Calculated properties

SnNiTi5Ge in Amm2, no. 38 by BLYP -> density of electronic states g(E) within roughly 0.2 eV on either side of the Fermi level 1.067 states/eV per atom